r2SCAN gives rhombohedral GeSe [R3m] an effective hole mass m_h* along the direction of largest mass of 0.20 m_0, an energy separation between the highest and second-highest valence bands at the VBM k-point of 2.45 eV, a smallest vertical gap to the next band up among states near the conduction band edge of 0.58 eV and a smallest separation ΔE_min to the next band for near-edge hole states of 2.33 eV. r2SCAN predicts that intermetallic Mg3Pt [I4/mcm] has a net spin moment of 0.00 μ_B/atom.